DFT results

At the MACE-MPA-0+D3(BJ) (machine-learned potential) level, Ag3Cl4Li (No. 221) shows an energy of mixing from LiCl and AgCl in the Fm-3m structure of 26.22 meV/atom.